We ran DFT (PBEsol) on the band of the skeletal bend at Mo bonded to Cl and four O (mixed with the skeletal bend at Hf bonded to seven O; one mode per cell) at the reacting site after the step O-H* + MoO2Cl2 → O-MoO2Cl* + HCl on HfO$_{2}$($\bar{1}$11) (monoclinic, hydroxylated, terminal OH 2.3/nm², bridging OH 2.3/nm²) (1.3 nm² cell) (remark: not checked against measurements; the product may have lower forms; less sure, as it couples to atoms that were held) and found that its IR intensity per cell with the field normal to the surface is 0.9 km/mol.